At the PBEsol on HSE06 geometries level, the nitrogen self-interstitial (Nᵢ) in c-boron nitride (charge +1, spin 1, about D2d symmetry, nucleus: B with 4 N at 1.55 to 1.56 Å, 6.04 Å from the atom with the most spin, mean of 8 alike) shows an isotropic ¹¹B hyperfine coupling constant of 1.24 MHz, an A_dip(¹¹B) (A∥ = A_iso + 2A_dip) of 0.08 MHz, an e²qQ/h for ¹¹B of 0.06 MHz and a Voronoi spin population of the atom of 0.002 electrons.